{"formula": "Mn₂CdO₄", "sg": "#70", "xc": "revPBE", "magnetic moment [μB/atom]": 0.0}
{"formula": "Sn₄S₅Te₃", "sg": "#8", "case": "under biaxial strain of +3% in the (100) plane, other dimensions fixed", "xc": "LDA", "computed band-gap energy [eV]": 0.0}
{"formula": "PdSeS", "sg": "#14", "case": "under uniaxial strain of +0.5% in the [001] direction", "xc": "rVV10", "longest S bond length in the first coordination shell [Å]": 2.415, "strain averaged over the two transverse directions [%]": -0.082}
{"formula": "CdSnS₂", "sg": "#123", "case": "under uniaxial strain of +2% in the [100] direction", "xc": "PBEsol+SOC", "near-Fermi-level density of states (DOS, window half-width ≈ 0.2 eV) [states/eV per atom]": 0.191, "average vF [10⁵ m/s]": 6.443}
{"formula": "B2 MnAu", "sg": "Pm-3m", "case": "+1.5% biaxial strain in the (111) plane", "xc": "AM05", "near-Fermi-level density of states (DOS, window half-width ≈ 0.4 eV) [states/eV per atom]": 0.586}
{"formula": "cubic ScN", "xc": "optB88-vdW", "Poisson's ratio νH in the Hill approximation": 0.190, "longitudinal wave speed cL in a polycrystal [km s⁻¹]": 9.933, "polycrystalline transverse sound velocity [km s⁻¹]": 6.143, "Debye temperature derived from elastic moduli [K]": 895.4, "observed": "Debye temperature = 721 K"}
{"formula": "Al2O3", "sg": "C2/m", "case": "on the lattice of Ga2O3", "xc": "PBEsol", "computed minimum vertical band gap [eV]": 3.602, "observed": "unstrained Al2O3 (corundum, R-3c): band gap = 9.1 eV (300 K, normal-incidence specular reflectance)"}
{"formula": "AuInSb₂", "sg": "#115", "xc": "PET-MAD-S 1.6 (machine-learned potential)", "remark": "doubtful: it relaxed to a cell whose proportions differ from the given one's by over 8%", "enthalpy of formation [eV/atom]": 0.0}